Compound	Symmetry	System	Theory	Remark	Result
MgZnSe2 (magnesium zinc selenide)	No. 115	-	PBEsol	-	calculated electronic band gap 1.75 eV
RbMgZnBO3Br2	No. 146	at the lattice parameters of KMgZnBO3Br2	HSE06	without LO-TO splitting	ω_max(Γ) 1292 1/cm